Computed values

## tetragonal zircon BiVO$_4$ [I4$_1$/amd]
r2SCAN results
mass density: 6.26 g/cm3
energy above the lowest-energy combination of other phases: -61 meV/atom
cohesion energy: 5.17 eV per atom
experiment: density 6.25 g/cm³ (dreyerite, X-ray)